## hydroxylated wurtzite ZnO(0001), with 5.6 bridging OH per nm², surface Zn atom (bonded to 4 O; 1.3 Å below the adsorbate-free surface's top heavy atom; Zn-O 1.93 to 2.02 Å) beside reacted SiH4 (split into SiH3 (on O) and H (on Zn)), coverage 0.92 per nm²
HSE06 ΔSCF on r2SCAN+rVV10 geometries results
remark: its lab check passed, but had no case like this; the slab has an unscreened polarization field; the slab's own field lowers the top's lines by roughly 0.2 eV against the substrate's; other products may be lower
zinc 2p3/2 core-electron binding energy shift (ΔCEBE) from the same level in the substrate: 0.04 eV